iron orthotitanate (space group C2/c)
functional: r2SCAN+U
density: 4.74 g/cm³
energy above competing phases: 20 meV/atom
experiment: Fe2TiO4 (ulvospinel, inverse spinel, Fd-3m): density 4.8 g/cm³ (approximate)

brucite-type iron(II) hydroxide
functional: r2SCAN+U+rVV10
density: 3.62 g/cm³
energy above competing phases: -21 meV/atom
experiment: density 3.4 g/cm³ (C6 type)

Ti6SiN4 (space group Cmcm)
functional: r²SCAN
density: 5.05 g/cm³
energy above competing phases: 35 meV/atom
cohesive energy: 6.34 eV/atom
states at Fermi level: 0.54 per eV per atom

ordered TiGe0.75Si0.25 (space group P21/m)
functional: r²SCAN
density: 5.81 g/cm³
energy above competing phases: 32 meV/atom
cohesive energy: 5.04 eV/atom
states at Fermi level: 0.22 per eV per atom

Li4Fe3AlO8 (lithium iron aluminum oxide) (space group R-3m)
functional: r2SCAN+U
density: 4.10 g/cm³
energy above competing phases: 34 meV/atom

V5Ge4 (vanadium germanide) (space group Pnma)
functional: r²SCAN
density: 6.87 g/cm³
energy above competing phases: 63 meV/atom
cohesive energy: 4.63 eV/atom
states at Fermi level: 0.39 per eV per atom

Hf2ZrC2 (hafnium zirconium carbide) (space group R-3m)
functional: r²SCAN
density: 10.32 g/cm³
energy above competing phases: 45 meV/atom
states at Fermi level: 0.50 per eV per atom

cubic Sr2ZnMoO6, spin-restricted
functional: r²SCAN
density: 5.77 g/cm³
cohesive energy: 5.36 eV/atom

LiIn2AsS2 (space group I-4m2)
functional: r2SCAN+rVV10
density: 4.29 g/cm³
energy above competing phases: 28 meV/atom
cohesive energy: 3.53 eV/atom

kyanite (Al2SiO5) (space group P-1)
functional: r²SCAN
density: 3.67 g/cm³
energy above competing phases: -6 meV/atom
cohesive energy: 6.46 eV/atom
experiment: density 3.67 g/cm³ (kyanite, 293 K)

Th3Si2 (space group P4/mbm)
functional: r²SCAN
density: 9.71 g/cm³
energy above competing phases: -53 meV/atom
cohesive energy: 6.11 eV/atom
states at Fermi level: 0.81 per eV per atom
experiment: density 9.75 g/cm³ (theoretical density)

CeRu4P12 (space group Im-3)
functional: r²SCAN
density: 5.80 g/cm³
energy above competing phases: -16 meV/atom
cohesive energy: 4.88 eV/atom

Sr2CuNiN2 (strontium copper nickel nitride) (space group Pmmm)
functional: r²SCAN
density: 5.32 g/cm³
energy above competing phases: 27 meV/atom
cohesive energy: 4.20 eV/atom
states at Fermi level: 0.26 per eV per atom

ordered ZnSe0.75S0.25 (space group R3m)
functional: r²SCAN
density: 5.02 g/cm³
energy above competing phases: 9 meV/atom
cohesive energy: 2.93 eV/atom

C2H6PONSCl2 (space group P-1)
functional: r2SCAN+rVV10
density: 1.81 g/cm³
energy above competing phases: 305 meV/atom
cohesive energy: 3.67 eV/atom

NbMn2NiP2 (niobium manganese nickel phosphide) (space group Pmc21)
functional: r²SCAN
density: 7.02 g/cm³
energy above competing phases: 30 meV/atom
cohesive energy: 4.77 eV/atom
states at Fermi level: 0.57 per eV per atom

TiSn9O20 (titanium tin oxide) (space group C2/m)
functional: r²SCAN
density: 6.67 g/cm³
energy above competing phases: 11 meV/atom
cohesive energy: 5.03 eV/atom

samarium niobate (space group C2/c)
functional: r²SCAN
density: 6.57 g/cm³
energy above competing phases: -125 meV/atom

CsLuCdTe3 (cesium lutetium cadmium telluride) (space group Cmcm)
functional: r²SCAN
density: 5.92 g/cm³
energy above competing phases: -9 meV/atom
cohesive energy: 3.40 eV/atom
experiment: density 6.106 g/cm³ (orthorhombic, calculated from X-ray cell)

27R-silicon carbide
functional: r2SCAN+rVV10
density: 3.23 g/cm³
energy above competing phases: -324 meV/atom
cohesive energy: 6.59 eV/atom
experiment: density 3.21 g/cm³ (27R); SiC (phase not stated): cohesive energy 1183 kJ/mol

SmHI2 (space group P63/mmc)
functional: rev-vdW-DF2
density: 6.14 g/cm³
energy above competing phases: -74 meV/atom

Bi2In2Te5 (bismuth indium telluride) (space group P-3m1)
functional: r2SCAN+rVV10
density: 7.30 g/cm³
energy above competing phases: 74 meV/atom
cohesive energy: 2.82 eV/atom
states at Fermi level: 0.46 per eV per atom

magnesium hexafluorostannate (space group R-3)
functional: r²SCAN
density: 3.99 g/cm³
energy above competing phases: -94 meV/atom
cohesive energy: 4.45 eV/atom

chalcopyrite magnesium silicon arsenide
functional: r2SCAN+rVV10
density: 3.62 g/cm³
energy above competing phases: -21 meV/atom
cohesive energy: 3.60 eV/atom